* an isolated pair of neutral Re and Tl atoms, lowest electronic state found, relative to the separate atoms: scalar-relativistic ωB97M-V (remark: not checked against measurements; lacks spin-orbit coupling, which matters here) interaction energy (1.2 Å apart) 143.7 eV, interaction energy (1.3 Å apart) 95.28 eV, interaction energy (1.4 Å apart) 63.99 eV, interaction energy (1.5 Å apart) 42.97 eV, interaction energy (1.6 Å apart) 28.66 eV, interaction energy (1.8 Å apart) 12.33 eV